Computed values

Within r2SCAN on HSE06 geometries, Cd_{C} in C [Fd3̄m, no. 227] (q = 0, S = 1, approx. C3v) (remark: such values missed their lab check; not corrected for spin contamination) is found to have a zero-field splitting D (spin-spin part only) of 2274 MHz and a size of the zero-field splitting E (spin-spin part only) of 0.00 MHz. The Sc_{Si}–Oᵢ pair in 4H-SiC [P6₃mc, no. 186] (4H, charge +1, spin 1, on the quasi-cubic Si site, C1 symmetry) was studied in hybrid DFT (HSE06) (remark: such values missed their lab check; the ground state is unsure; not corrected for spin contamination; D's sign means little), where its zero-field splitting D (spin-spin part only) equals 1449 MHz and its size of the zero-field splitting E (spin-spin part only) equals 442 MHz. Within hybrid DFT (HSE06), the O_{N}–V_{B} pair in c-BN (q = 0, S = 1, approx. C3v) (remark: such values missed their lab check; not corrected for spin contamination) is found to have a zero-field splitting D (spin-spin part only) of 3875 MHz and a size of the zero-field splitting E (spin-spin part only) of 0.00 MHz.